According to optPBE-vdW, Se-site Cl (Cl<sub>Se</sub>) in LiInSe<sub>2</sub> (lithium indium selenide) (I4<sub>1</sub>/amd) (on 1 of 16 sublattice sites) has a calculated maximum gap around the Fermi energy of 0.235 eV and a calculated E<sub>LUMO</sub> − E<sub>HOMO</sub> of 0.000 eV. In the lab, undoped LiInSe2 (orthorhombic, Pna21) shows a band gap of 2.86 eV (direct).
At the DFT-PBEsol level, neutral Mn on the Te site (Mn<sub>Te</sub>) (6-fold site) in BaCaMnTe<sub>3</sub> (Cmcm) (supercell size: 36 atoms) (remark: not the ground state) shows a calculated maximum gap around the Fermi energy of 0.336 eV and a calculated E<sub>LUMO</sub> − E<sub>HOMO</sub> of 0.133 eV.